Computed values

ZrTi (P-6m2), 3 + 3 superlattice / r²SCAN / resistivity times mean free path, ρλ (along c): 33.46 10⁻¹⁶ Ω m²
Mg2CaAs2O8 (P-3) / GGA-PBEsol / shear modulus (Hill average): 25.19 GPa / Young's modulus (Hill average): 68.40 GPa / elastic constant C11: 127.6 GPa / elastic constant C12: 62.08 GPa / elastic constant C13: 58.14 GPa
ZnCuZrHf (P4mm) / GGA-PBEsol / density of states within about 0.2 eV of the Fermi level: 0.933 states/eV per atom / mean Fermi velocity: 2.459 10⁵ m/s / shear modulus (Hill average): 34.41 GPa / Young's modulus (Hill average): 94.65 GPa / elastic constant C11: 148.6 GPa / elastic constant C12: 114.3 GPa
GaAlIn2Se4 (P1), biaxial ε∥ = +1.6%, (001) plane / TASK / calculated smallest direct gap: 1.713 eV
BiCuSeO (P4/nmm), +1.5% biaxial strain in the (001) plane / r²SCAN / calculated smallest direct gap: 0.422 eV
Zn2SSe (R3m) / HSE / calculated band gap: 2.63 eV
MgHfPd2 (Fm-3m) / r²SCAN (remark: without LO-TO splitting) / top optical phonon: 264 cm⁻¹
Lu3CuO6 (P-1) / r²SCAN+D4 / lowest optical phonon at the zone centre (negative if imaginary): 82.70 cm⁻¹